Q: What does harmonic transition-state theory on RPBE//rev-vdW-DF2 give for the reaction Ru(chd)(CO)3* + O* → Ru(CO)3* + cyclo[CH(O)CH2CH2CHCHCH]* on Ru(10-15) (chd: 1,3-cyclohexadiene) (remark: the barrier may be far too high, as the path may not begin at the reactant's lowest pose; only an estimate, as no saddle converged)?
A: The log10(kf/s⁻¹) at 200 °C, per site at unit coverages is -19.9, the log10(kf/s⁻¹) at 300 °C, per site at unit coverages is -13.9 and the log10(kf/s⁻¹) at 400 °C, per site at unit coverages is -9.6.

Task: estimate the harmonic transition-state theory on optB88-vdW//rev-vdW-DF2 result for CH3C(O)CHCHCHCH* → CH2C(O)CHCHCHCH* + H* on Pt(111) (remark: the same calculation in rev-vdW-DF2 missed its lab check on barriers).
Answer: lg(k_fwd/s⁻¹) at 200 °C 3.2, lg(k_fwd/s⁻¹) at 300 °C 4.7, lg(k_fwd/s⁻¹) at 400 °C 5.8 and log₁₀(k_−1/s⁻¹), reverse step, per site with θ = 1 for each reacting adsorbate, T = 300 °C 4.8

Q: What does harmonic transition-state theory on r²SCAN+rVV10//rev-vdW-DF2 give for the reaction tmm* → CH2C(CH)CH2* + H* on Al-terminated Ni2Al3(10-11) (tmm: trimethylenemethane) (remark: the same calculation in rev-vdW-DF2 missed its lab check on barriers)?
A: The lg(k_fwd/s⁻¹) at 200 °C is -6.8, the lg(k_fwd/s⁻¹) at 300 °C is -3.3, the lg(k_fwd/s⁻¹) at 400 °C is -0.8 and the log₁₀(k_−1/s⁻¹), reverse step, per site with θ = 1 for each reacting adsorbate, T = 300 °C is -1.6.

Task: estimate the harmonic transition-state theory on rev-vdW-DF2 result for the elementary step *CNH2 → *CNH + *H on tetragonal-phase MoSi2(110) with mixed Mo/Si termination (remark: this method missed its lab check on barriers).
Answer: lg(k_fwd/s⁻¹) at 200 °C 1.3, lg(k_fwd/s⁻¹) at 300 °C 3.4, lg(k_fwd/s⁻¹) at 400 °C 4.9 and log₁₀(k_−1/s⁻¹), reverse step, per site with θ = 1 for each reacting adsorbate, T = 300 °C 6.2